r2SCAN run on Ra2Cu2NpS5 in C2/m, no. 12 finished: average Bader volume of Ra = 29.6 Å³, average Bader volume of Cu = 13.7 Å³, average Bader volume of Np = 19.1 Å³, average Bader volume of S = 27.7 Å³